Computed values

LAK ΔSCF on r²SCAN geometries gives the O atom (of those within 4 Å) whose 1s level changes most at an O vacancy holding one H (charge -1; with two electrons trapped on metals) in amorphous In2O3 (remark: not checked against measurements; a learned potential made the glass; most sites may ionize in a larger cell; some sites aren't minima in HSE06; some sites include a lasting rearrangement of the glass; most sites are probably less stable than at charge +1) a scatter (1σ) of the core-level O 1s binding-energy shift (over 9 sites) of 0.44 eV.

LAK ΔSCF on r²SCAN geometries gives a hydroxyl's O at interstitial H (charge -1; with two electrons trapped on metals) in amorphous mixed oxide of indium, gallium and zinc in the atomic proportions 3:1:2 (remark: a learned potential made the glass; most sites may ionize in a larger cell; some sites aren't minima in HSE06; some sites include a lasting rearrangement of the glass; most sites are probably less stable than at charge +1) a scatter (1σ) of the core-level O 1s binding-energy shift (over 28 sites) of 0.47 eV.

HSE06 ΔSCF on r²SCAN geometries predicts that the O atom (of those within 4 Å) whose 1s level changes most at an O vacancy holding one H (charge -1; with two electrons trapped on metals) in amorphous mixed oxide of indium, gallium and zinc in the atomic proportions 1:1:2 (remark: not checked against measurements; a learned potential made the glass; most sites may ionize in a larger cell; some sites include a lasting rearrangement of the glass; most sites are probably less stable than at charge +1) has a scatter (1σ) of the core-level O 1s binding-energy shift (over 29 sites) of 0.62 eV.

HSE06 ΔSCF on r²SCAN geometries predicts that a hydroxyl's O at interstitial H (charge +1) in amorphous In-Ga-Zn oxide (In:Ga:Zn = 10:1:1) (remark: a learned potential made the glass; some sites aren't minima in HSE06; some sites include a lasting rearrangement of the glass) has a scatter (1σ) of the core-level O 1s binding-energy shift (over 28 sites) of 0.40 eV.

r²SCAN ΔSCF gives the O atom (of those within 4 Å) whose 1s level changes most at an O vacancy (charge +2) in amorphous In-Ga-Zn oxide (In:Ga:Zn = 2:1:1) (remark: not checked against measurements; a learned potential made the glass; some sites aren't minima in HSE06; some sites include a lasting rearrangement of the glass) a scatter (1σ) of the core-level O 1s binding-energy shift (over 34 sites) of 0.39 eV.

LAK ΔSCF on r²SCAN geometries predicts that the O atom (of those within 4 Å) whose 1s level changes most at an O vacancy (charge +2) in amorphous Ga-Zn oxide (Ga:Zn = 2:1) (remark: not checked against measurements; a learned potential made the glass; some sites include a lasting rearrangement of the glass) has a scatter (1σ) of the core-level O 1s binding-energy shift (over 34 sites) of 0.50 eV.

LAK ΔSCF on r²SCAN geometries gives a hydroxyl's O at an O vacancy holding two H (charge +2) in amorphous mixed oxide of indium, gallium and zinc in the atomic proportions 5:1:3 (remark: a learned potential made the glass; some sites include a lasting rearrangement of the glass) a scatter (1σ) of the core-level O 1s binding-energy shift (over 6 sites) of 0.30 eV.

r²SCAN ΔSCF gives the O atom (of those within 4 Å) whose 1s level changes most at an O vacancy (charge +2) in amorphous mixed oxide of indium, gallium and zinc in the atomic proportions 2:1:3 (remark: not checked against measurements; a learned potential made the glass; some sites include a lasting rearrangement of the glass) a scatter (1σ) of the core-level O 1s binding-energy shift (over 30 sites) of 0.41 eV.